Compound & Symmetry & Method & Remark & Energy of mixing from Fr2NaGaF6 and Fr2NaGaCl6 in the Fm-3m structure [meV/atom] \\
\hline
GaNaFr2Cl5F & I4mm & r²SCANh & doubtful: it includes the strain energy of another functional's geometry & 19.24 \\